First-principles data

1. C4H20B4Br2N2O6 (P-1), at 3 GPa: HSE06+D3(BJ) (remark: doubtful) electron band mass 8.57 mₑ
2. SrPtGe₃ (I4mm), biaxial ε∥ = -3%, (001) plane: rev-vdW-DF2 calculated band gap 0.00 eV [experiment: unstrained SrPtGe3 (BaNiSn3 type, I4mm): band gap = 0 eV (a metal, no gap)]
3. PbCu₃O₄ (Pc): SevenNet-0 (machine-learned potential) (remark: doubtful: it relaxed to a cell whose proportions differ from the given one's by over 8%) G_Hill 12.18 GPa, modulus of elasticity (Hill average) 34.97 GPa, polycrystalline Poisson's ratio ν (Hill average) 0.436, aggregate compressional wave velocity VP 3.868 km s⁻¹, speed of sound (shear waves, polycrystal) 1.306 km s⁻¹, Debye temperature ΘD from the average sound velocity 186.1 K
4. dipotassium trisulfide (K₂S₃) (Cmc2₁), under uniaxial strain of +2.4% in the [100] direction: HSE12 calculated lowest direct bandgap 2.803 eV
5. CaFe₆Ni₃As₅ (P6₃/mmc): PBE a 6.960 Å, lattice parameter c 10.63 Å
6. Cu2Co2PtAl5 (C2/m): PBEsol average of the 14 shortest interatomic distances from the Cu site 2.706 Å
7. Li₂InGaSe₂Te₂ (P1): HSE06 volume 28.0 Å^3/atom
8. Ga₂AlN₂P (P3m1), 15 GPa: PBEsol volume 12.5 Å^3/atom
9. Ba₃ZrTi₂O₉ (P-3m1): PBEsol (remark: without LO-TO splitting) maximum zone-center phonon frequency (no LO-TO splitting) 773 cm⁻¹
10. zircon-type ZrSiO₄: PBEsol calculated lowest direct bandgap 4.952 eV
11. Cs₄Pd₂Te₃Se (Cmc2₁), Cm chemical order, 50% hetero-pairs: r²SCAN electron band mass 0.72 mₑ
12. Pt₇In (Fm-3m): HSE06 volume 15.6 Å^3/atom